Within r2SCAN meta-GGA, diffusion of the pair of substitutional S and a vacancy on Rh sites along the Σ5 (310)[001] symmetric tilt grain boundary in CsCl-type RhAl (remark: not checked against measurements) is found to have a segregation energy from the same defect in bulk RhAl (negative if bound) of -2.56 eV.
Within TASK, a Si vacancy near the interface of nitrided SiO2 on Si0.75Ge0.25(110) strained to Si (depth in Si₀.₇₅Ge₀.₂₅ = 2.7 Å relative to interface 1, first-shell neighbours 2×Ge, 2×Si) (remark: one site in one model; shallow levels aren't counted; a nearby site is lower; a lower state of another sort isn't counted; the defect moves or rebonds away from this site; includes a wider rearrangement of the stack; its rebonding leaves an atom further out short of a bond) is found to have a stable charge with the Fermi level at the VBM of Si0.75Ge0.25 of 0.00 e and a stable charge with the Fermi level at the CBM of Si0.75Ge0.25 of -2 e.
The reaction Zn-O + HCl → Zn-Cl + H-O of one molecule with one Zn-O bond in InGaZnO₄ in the amorphous state (on average for 3 bonds taken as representative) was studied in r²SCAN on r²SCAN+rVV10 geometries (remark: the same calculation in r2SCAN+rVV10 missed its lab check on reaction energies; a learned potential made the glass; the search is unsure in glasses with a metal; many such bonds gave no path; at some sites the attacked bond doesn't fully break; at some sites it includes a lasting rearrangement of the glass), where its reaction energy (from the free gas and the empty glass, negative if favourable) equals 1.04 eV.
the Sn-O bond-breaking step in wet etching of a tin-oxo resist by aqueous NH₃ (cluster model Sn(CH₃)(OH)₂-OSn(OH)₂CH₃) (3 additional explicit water molecules, 1 M etchant, pathway in which the metal first binds the incoming group) was studied in PBE0-D3(BJ)/SMD//B3LYP-D4 (remark: this method missed its lab check; includes the metal's uptake of water; the metal may hold too few waters; forms with a further bridge, which can be much lower, were left out), where its Gibbs energy of the reactant complex relative to the separated reactants (25 °C) equals -10.3 kJ/mol, its Gibbs energy of the intermediate relative to the separated reactants (with the bond whole and a new group other than water on the metal, 25 °C) equals -26.9 kJ/mol, its Gibbs energy of the second transition state relative to the separated reactants (Sn-O breaks, 25 °C) equals 1.0 kJ/mol and its Gibbs energy of the product complex relative to the separated reactants (25 °C) equals -7.4 kJ/mol.
Within r²SCAN+rVV10//rev-vdW-DF2, cleavage of CH₄* into CH₃* and H* on Ru(10-15) with 7.4 CH₃ per nm² preadsorbed (supercell area of 1.35 nm²) (remark: the same calculation in rev-vdW-DF2 missed its lab check on clean surfaces' barriers) is found to have an activation barrier from the adsorbed reactant of 1.01 eV, a reverse activation barrier from the separately adsorbed products of 0.59 eV, an energy of the transition state relative to the gas-phase reactant of 0.80 eV and an energy of the transition state less that on the clean surface, both relative to the gas of 0.70 eV.
Ba on Hf's site next to Ta on Hf's site in monoclinic HfO2 in P21/c (net spin 1 μB at charge -2 and 2 μB at charge -3) was studied in DD-r²SCAN (remark: the spin is unsure; the pair isn't bound at some charges), where its transition level above valence band (-2/-3) equals 6.08 eV and its transition level below conduction band (-2/-3) equals 0.50 eV.
Within r²SCAN on r²SCAN+rVV10 geometries, an In atom (in CH3In; bonded to C, and to Cl and Si of the surface) of reacted InMe3 (split into CH3ClIn (with Cl from the slab, on Si) and C2H6 (with no bond to the surface)) on Si₀.₅Ge₀.₅(100)-(2×1) slab whose dimer atoms each carry one Cl (coverage = 0.82/nm2) (remark: one random arrangement of the alloy; other products may be lower) is found to have a Bader charge of In (ground state) of 1.13 e, a Bader charge of In (with the core hole, counting its charge) of 1.32 e and an adsorbate's gain of Bader electrons with the core hole (which overstates the charge transfer) of 0.64.
Within harmonic transition-state theory on RPBE//rev-vdW-DF2, the H-transfer step from adsorbed CH₂C(O)CHCO to the Rh(100) surface, CH₂C(O)CHCO* → CHC(O)CHCO* + H* is found to have a log10 of the forward rate constant in s⁻¹ (200 °C) of 4.8, a log10 of the forward rate constant in s⁻¹ (300 °C) of 6.3, a log10 of the forward rate constant in s⁻¹ (400 °C) of 7.3 and a log10 of the backward rate constant in s⁻¹ (300 °C, per site at unit coverages) of 7.7.
Within rev-vdW-DF2, the reaction Al(CH3CH(CH2)CH3)(Me-amd)* → Al(CH3CH(CH2)CH3)* + Me-amd* on Al/Ru-terminated RuAl(110) (Me-amd: N,N'-dimethylacetamidinate) (remark: this method puts whole depositions too far uphill) is found to have a reaction energy (each species adsorbed separately) of 0.08 eV.
the SiHF₂-SiH₃ + ClO⁻ reaction in water (Si–Si bond oxidation, silicon cluster model) (explicit solvation by 3 extra waters, 1 molar etchant, oxidation in more than one elementary step) was studied in ωB97M-V/SMD//B3LYP-D4 (remark: this method missed its lab check; no saddle was found, so a constrained structure stands in for it), where its Gibbs energy of the second transition state relative to the separated reactants (Si-O forms and Si-O breaks, 25 °C) equals 32.8 kJ/mol.
Within PBE0-D3(BJ)/SMD//B3LYP-D4, aqueous H₂O₂ oxidation of Si–H in Si(SiH₃)₂(OH)-H with HCl present, a cluster model of Si (multi-step oxidation pathway, 3 extra explicit waters, 1 mol L⁻¹ pre-associated etchant) (remark: this method missed its lab check) is found to have a Gibbs energy of the product complex relative to the separated reactants (25 °C) of -427.0 kJ/mol.
Within rev-vdW-DF2, the elementary step SiBr(CH₃)₂* + * → SiBrCH₃* + CH₃* on W(110) (remark: not checked against measurements) is found to have a reaction energy (each species adsorbed separately) of 0.11 eV.